First-principles data

LDA run on AgAuIn2Pd2 in P3m1, +3% biaxial strain in the (0001) plane finished: density of states within about 0.2 eV of the Fermi level = 0.392 states/eV per atom
r²SCAN run on Ag2Cu2EuGe4Sr in C222 finished: density of states within about 0.2 eV of the Fermi level = 0.529 states/eV per atom, spin polarisation near the Fermi level = 45.02 %, largest spin moment on one atom = 6.807 μB
r2SCAN+SOC run on V5W2 in R-3m, on the lattice of Ta5W2 finished: density of states within about 0.2 eV of the Fermi level = 1.446 states/eV per atom
GGA-PBEsol run on Ti2Mo5Co in Pmmm finished: density of states within about 0.2 eV of the Fermi level = 0.784 states/eV per atom, spin polarisation near the Fermi level = 10.60 %, largest spin moment on one atom = 0.852 μB